DFT results

When orthorhombic CoCu3 (space group Cmmm) is calculated with MS2, the net magnetic moment is 0.46 μB per atom. When S (space group C2/m) (at 4.5 GPa) is calculated with LAK (remark: doubtful), the density of states within about 0.2 eV of the Fermi level is 0.123 states/eV per atom.